DFT results

When NbLaO4 (monoclinic, C2/c) is measured, the density is 5.906 g/cm³ (powder, X-ray density, XRD unit cell). When NbLaO4 in P2/c is calculated with DFT (PBEsol), the D_calc is 6.071 g/cm3, the mean nearest-neighbor separation is 1.994 Å, the lattice parameter a is 5.276 Å, the b is 5.659 Å, the lattice constant c is 5.454 Å and the conventional unit-cell parameter β is 96.40 degrees.

We ran DFT (PBE) on ZnPb2STe2 in P3m1 and found that its D_calc is 5.887 g/cm3, its mean nearest-neighbor separation is 2.800 Å, its lattice parameter a is 4.156 Å, its lattice constant c is 14.47 Å and its Pb-site bond length averaged over the 4 nearest neighbours is 3.191 Å.

We ran DFT (PBEsol) on NiIrTi2 in Fm-3m and found that its D_calc is 10.33 g/cm3, its mean nearest-neighbor separation is 2.625 Å, its lattice parameter a is 6.063 Å and its Ti-site bond length averaged over the 8 nearest neighbours is 2.625 Å.

We ran DFT (PBE) on PbSiCSn in Pmm2 and found that its D_calc is 6.449 g/cm3, its mean nearest-neighbor separation is 2.219 Å, its lattice parameter a is 3.130 Å, its b is 3.459 Å, its lattice constant c is 8.703 Å and its Pb-site bond length averaged over the 2 nearest neighbours is 2.910 Å.

As measured, unstrained PbS (cubic, Fm-3m) has a density of 7.6 g/cm³ (298 K). When galena (PbS) in Fm-3m (+2% uniaxial strain along [110]) is calculated with DFT (PBEsol), the D_calc is 7.677 g/cm3, the mean nearest-neighbor separation is 2.948 Å, the shortest Pb–X distance (X in the first shell) is 2.948 Å, the distance from lead to the furthest atom in its first coordination sphere is 2.963 Å and the ⟨ε_⊥⟩ is -0.632 %.

When Ni3TaGeSi3 in Pm is calculated with DFT (PBEsol), the D_calc is 8.081 g/cm3, the mean nearest-neighbor separation is 2.355 Å, the lattice parameter a is 5.662 Å, the b is 2.901 Å, the lattice constant c is 6.432 Å and the conventional unit-cell parameter β is 91.41 degrees.

When In4AlP4Bi in Cm is calculated with DFT (PBE), the D_calc is 4.954 g/cm3, the mean nearest-neighbor separation is 2.546 Å, the lattice parameter a is 22.23 Å, the b is 4.240 Å, the lattice constant c is 6.043 Å and the conventional unit-cell parameter β is 105.4 degrees.

When MnPd (Pm-3m) is measured, a = 3.16 Å (β, CsCl type, approximate). We ran DFT (PBEsol) on CsCl-type MnPd (remark: not the ground state) and found that its D_calc is 9.269 g/cm3, its mean nearest-neighbor separation is 2.658 Å, its lattice parameter a is 3.069 Å and its Pd-site bond length averaged over the 8 nearest neighbours is 2.658 Å.

We ran r2SCAN meta-GGA on HfAl2MgO6 in P4/mmm and found that its D_calc is 6.204 g/cm3, its mean nearest-neighbor separation is 1.948 Å, its lattice parameter a is 3.595 Å, its lattice constant c is 7.306 Å and its Mg-site bond length averaged over the 12 nearest neighbours is 2.651 Å.

We ran rev-vdW-DF2 on GeHfCSn in P3m1 and found that its D_calc is 7.941 g/cm3, its mean nearest-neighbor separation is 2.351 Å, its lattice parameter a is 3.457 Å, its lattice constant c is 15.43 Å and its mean distance between the Hf site and its first-shell neighbors is 2.538 Å.

We ran DFT (PBEsol) on Zn4CdAu2Ir in R-3m and found that its D_calc is 13.10 g/cm3, its mean nearest-neighbor separation is 2.626 Å, its lattice parameter a is 4.396 Å, its lattice constant c is 21.80 Å and its Ir-site bond length averaged over the 8 nearest neighbours is 2.630 Å.

We ran DFT (PBE) on Zn2PbS2Se in P3m1 and found that its D_calc is 5.285 g/cm3, its mean nearest-neighbor separation is 2.507 Å, its lattice parameter a is 3.959 Å, its lattice constant c is 22.27 Å and its Pb-site bond length averaged over the 4 nearest neighbours is 2.929 Å.

When Ir8GeSi7 in R3 is calculated with DFT (PBEsol), the D_calc is 14.02 g/cm3, the mean nearest-neighbor separation is 2.469 Å, the lattice parameter a is 6.703 Å, the lattice constant c is 16.50 Å and the Ir-site bond length averaged over the 13 nearest neighbours is 2.734 Å.

We ran DFT-LDA on Ag2In2NF in P4mm (at 10 GPa) and found that its D_calc is 9.203 g/cm3, its mean nearest-neighbor separation is 2.174 Å and its mean distance between the N site and its first-shell neighbors is 2.110 Å.

We ran DFT (PBEsol) on IrZrSi2 in Pmc2_1 and found that its D_calc is 8.922 g/cm3, its mean nearest-neighbor separation is 2.521 Å, its lattice parameter a is 4.460 Å, its b is 4.847 Å, its lattice constant c is 5.847 Å and its Zr-site bond length averaged over the 7 nearest neighbours is 2.825 Å.

When MnCoPtNi in Pmm2 is calculated with DFT (PBEsol), the D_calc is 12.61 g/cm3, the mean nearest-neighbor separation is 2.528 Å, the lattice parameter a is 2.643 Å, the b is 3.534 Å, the lattice constant c is 5.183 Å and the Mn-site bond length averaged over the 12 nearest neighbours is 2.566 Å.